crystal  space group  case  functional  remark  result
tetragonal hafnium(IV) oxide  -  -  PET-OMat-S+D3(BJ) (machine-learned potential)  -  energy relative to the P21/c structure 44.64 meV/atom
OsPt2Ni  P4/mmm  -  PET-OMat-S (machine-learned potential)  -  lowest optical phonon at the zone centre (negative if imaginary) 95.15 cm⁻¹
Mn3Pt2W3  P-6m2, #187  ε_biax = -1.5% in the (11-20) plane  DFT-PBE  -  density of states within about 0.2 eV of the Fermi level 0.909 states/eV per atom; energy relative to the unstrained cell 8.473 meV/atom; mean in-plane stress, positive in tension -6.739 GPa
LaO6Sc2Y  Fm-3m, #225  same cell size and shape as LaYAl2O6  DFT-PBEsol  -  mean distance to the nearest neighbour 2.018 Å; mean distance from the Sc site to its 6 nearest neighbours 1.863 Å
Pb3Se2Sn2Te3  I4mm, #107  -  DFT-PBEsol  doubtful: it includes the strain energy of another functional's geometry  formation energy -0.41 eV per atom
Pb2SSe  P4/mmm, #123  external pressure of 2 GPa  DFT-PBEsol  -  volume 26.2 Å³ per atom
AlLaO6Sc2  R3, #146  -  DFT-PBE  -  formation energy -3.28 eV per atom
Sr2N  R-3m  -  PW91  -  density of states within about 0.2 eV of the Fermi level 0.330 states/eV per atom; mean Fermi velocity 4.594 10⁵ m/s
CaCu3Ru4O12  Im-3  -  DFT-PBE  -  formation energy -1.09 eV per atom
C3Sn2Zn2  R3m, #160  -  DFT-PBEsol  -  density 6.689 g/cm³; mean distance to the nearest neighbour 2.103 Å; lattice constant a 3.529 Å; lattice constant c 27.90 Å; mean distance from the Sn site to its 4 nearest neighbours 2.207 Å
PtS2Se2Sn  -  atomically thin sheet, uniaxial ΔL/L0 = +1% along the in-plane direction orthogonal to a shortest lattice vector  DFT-PBEsol  doubtful  ionization energy 5.40 eV
GeSi7  P-43m, #215  ε_biax = -2.25% in the (001) plane  DFT-PBEsol  without LO-TO splitting  highest zone-center phonon 515 cm⁻¹